Computed values

DFT (r2SCAN) gives Sr₂Pt(OH)₂S₂ (C2/m) a shear modulus of elasticity of 22 GPa and an E of 58 GPa.
DFT (r2SCAN) predicts that η-Ti₄Ni₂N has a shear modulus of elasticity of 96 GPa and an E of 248 GPa.
DFT (r2SCAN) predicts that Sc₃O (P6₃/mcm) has a shear modulus of elasticity of 55 GPa and an E of 137 GPa.
DFT (r2SCAN) gives SrSb(HTeO₆)(OH)F (P2₁/c) a shear modulus of elasticity of 27 GPa and an E of 70 GPa.
DFT (r2SCAN) predicts that Sr₂Al₂C₂O (R3̄m) has a shear modulus of elasticity of 90 GPa and an E of 214 GPa.
DFT (r2SCAN) predicts that BiMg₈RhSn₁₄O₄₀ (Pm) has a shear modulus of elasticity of 64 GPa and an E of 169 GPa.
DFT (r2SCAN) predicts that HfZrC (F4̄3m) has a shear modulus of elasticity of 76 GPa and an E of 194 GPa.
DFT (r2SCAN) gives MgPtCdGa (P-3m1) a shear modulus of elasticity of 50.6 GPa and an E of 131 GPa.
DFT (r2SCAN) predicts that Cu₃Sn₄ (C2/m) has a shear modulus of elasticity of 29 GPa and an E of 78 GPa.
r2SCAN+U predicts that Zn₅Ni₂₄VO₃₀ (C2/m) has a shear modulus of elasticity of 100 GPa and an E of 259 GPa.
DFT (r2SCAN) predicts that TiV2ZnC2 (R-3m) has a shear modulus of elasticity of 126 GPa and an E of 307 GPa.
DFT (r2SCAN) predicts that Cs₂Ba₃Mo₃Re₂O₂₀ (Cc) has a shear modulus of elasticity of 16 GPa and an E of 40 GPa.
DFT (PBEsol) predicts that La₃B₃N (P1̄) has a shear modulus of elasticity of 44 GPa and an E of 110 GPa.
r2SCAN+rVV10 gives Ta10Te5Se14 (R3) a shear modulus of elasticity of 36 GPa and an E of 87 GPa.
r2SCAN+rVV10 predicts that chalcopyrite zinc tin diarsenide (I4̄2d) has a shear modulus of elasticity of 36 GPa and an E of 90 GPa. Experiment gives it a Young's modulus of 97.7 GPa.
DFT (r2SCAN) gives CaGdSc₄O₈ (Pmn2₁) a shear modulus of elasticity of 91 GPa and an E of 230 GPa.